Simulation summary

PBEsol predicts that diffusion of the pair of substitutional Cl and a vacancy on Al sites along the Σ3 (111)[1-10] symmetric tilt grain boundary in CsCl-type IrAl (remark: not checked against measurements) has a defect segregation energy with respect to bulk IrAl (negative = bound) of 0.08 eV.